[TASK] ordered Ga0.75Al0.25N (space group Pmm2, orthorhombic), Si_N center (next to 1 Al and 3 Ga), 1 in every 16 substituted: total magnetization of the cell = 1 Bohr magnetons, highest spin moment of any atom = 0.237 Bohr magnetons